DFT results

Task: estimate the ωB97X-D3(BJ) result for gaseous SnFI2⁺ (singlet, cation of: fluorodiiodotin).
Answer: Hirshfeld charge on the Sn atom 0.75 e, Hirshfeld charge on the F atom -0.22 e and Hirshfeld charge on each I atom 0.23 e

Q: What does ωB97X-D3(BJ) give for gaseous SnCl3(acac)⁻ (doublet, anion of: (acetylacetonato)trichlorotin)?
A: The Hirshfeld charge on the Sn atom is 0.41 e, the least positive Hirshfeld charge on one Cl atom is -0.37 e, the most positive Hirshfeld charge on one Cl atom is -0.36 e, the Hirshfeld charge on the acetylacetonato ligand is -0.32 e, the Hirshfeld spin population on the Sn atom is 0.48 and the lowest Hirshfeld spin population on one Cl atom is 0.13.

Q: What does ωB97X-D3(BJ) give for gaseous SnCl4(NHMe2) (name: tetrachloro(dimethylamine)tin)?
A: The Hirshfeld charge on the Sn atom is 0.52 e, the least positive Hirshfeld charge on one Cl atom is -0.22 e, the most positive Hirshfeld charge on one Cl atom is -0.19 e and the Hirshfeld charge on the dimethylamine ligand is 0.26 e.

Q: What does ωB97X-D3(BJ) give for gaseous SnMe3(O2CH)⁻ (doublet, rearranged, anion of: (formato)trimethyltin)?
A: The Hirshfeld charge on the Sn atom is 0.34 e and the Hirshfeld spin population on the Sn atom is 0.59.

Task: estimate the ωB97X-D3(BJ) result for gaseous SnHI3 (name: hydridotriiodotin).
Answer: Hirshfeld charge on the Sn atom 0.33 e, Hirshfeld charge on the H atom -0.05 e and Hirshfeld charge on each I atom -0.09 e

Q: What does ωB97X-D3(BJ) give for gaseous Sn(CH2Ph)Cl3 (name: (benzyl)trichlorotin)?
A: The Hirshfeld charge on the Sn atom is 0.54 e, the Hirshfeld charge on the benzyl ligand is 0.01 e and the Hirshfeld charge on each Cl atom is -0.19 e.

Q: What does ωB97X-D3(BJ) give for gaseous SnMe3(NMe2)⁺ (doublet, cation of: (dimethylamido)trimethyltin)?
A: The Hirshfeld charge on the Sn atom is 0.63 e, the Hirshfeld charge on each methyl ligand is -0.03 e, the Hirshfeld charge on the dimethylamido ligand is 0.44 e, the Hirshfeld spin population on the Sn atom is 0.02, the Hirshfeld spin population on each methyl ligand is 0.01 and the Hirshfeld spin population on the dimethylamido ligand is 0.96.

Q: What does ωB97X-D3(BJ) give for gaseous SnH2(CO) (name: carbonyldihydridotin)?
A: The Hirshfeld charge on the Sn atom is 0.13 e, the Hirshfeld charge on each H atom is -0.13 e and the Hirshfeld charge on the carbonyl ligand is 0.12 e.

Task: estimate the ωB97X-D3(BJ) result for gaseous SnF2 (name: tin difluoride).
Answer: Hirshfeld charge on the Sn atom 0.65 e and Hirshfeld charge on each F atom -0.32 e

Task: estimate the ωB97X-D3(BJ) result for gaseous SnBr4 (name: tin tetrabromide).
Answer: Hirshfeld charge on the Sn atom 0.44 e and Hirshfeld charge on each Br atom -0.11 e

Task: estimate the ωB97X-D3(BJ) result for gaseous SnMe(SiH3)⁻ (doublet, anion of: methyl(silyl)tin).
Answer: Hirshfeld charge on the Sn atom -0.32 e, Hirshfeld charge on the methyl ligand -0.30 e, Hirshfeld charge on the silyl ligand -0.38 e, Hirshfeld spin population on the Sn atom 0.82, Hirshfeld spin population on the methyl ligand 0.06 and Hirshfeld spin population on the silyl ligand 0.12

Task: estimate the ωB97X-D3(BJ) result for gaseous Sn(SH) (name: (sulfanyl)tin).
Answer: Hirshfeld charge on the Sn atom 0.17 e, Hirshfeld charge on the sulfanyl ligand -0.17 e, Hirshfeld spin population on the Sn atom 0.92 and Hirshfeld spin population on the sulfanyl ligand 0.08

Task: estimate the ωB97X-D3(BJ) result for gaseous SnF3(NH2)⁻ (doublet, anion of: amidotrifluorotin).
Answer: Hirshfeld charge on the Sn atom 0.42 e, least positive Hirshfeld charge on one F atom -0.41 e, most positive Hirshfeld charge on one F atom -0.36 e, Hirshfeld charge on the amido ligand -0.24 e, Hirshfeld spin population on the Sn atom 0.62 and lowest Hirshfeld spin population on one F atom 0.05

Q: What does ωB97X-D3(BJ) give for gaseous SnH3(NCO) (name: trihydrido(isocyanato)tin)?
A: The Hirshfeld charge on the Sn atom is 0.54 e, the Hirshfeld charge on each H atom is -0.07 e and the Hirshfeld charge on the isocyanato ligand is -0.33 e.

Task: estimate the ωB97X-D3(BJ) result for gaseous SnCl2Br2 (name: dibromodichlorotin).
Answer: Hirshfeld charge on the Sn atom 0.50 e, Hirshfeld charge on each Cl atom -0.15 e and Hirshfeld charge on each Br atom -0.10 e

Q: What does ωB97X-D3(BJ) give for gaseous SnMe(NMe2)⁻ (doublet, anion of: (dimethylamido)(methyl)tin)?
A: The Hirshfeld charge on the Sn atom is -0.24 e, the Hirshfeld charge on the methyl ligand is -0.32 e, the Hirshfeld charge on the dimethylamido ligand is -0.45 e, the Hirshfeld spin population on the Sn atom is 0.83, the Hirshfeld spin population on the methyl ligand is 0.06 and the Hirshfeld spin population on the dimethylamido ligand is 0.10.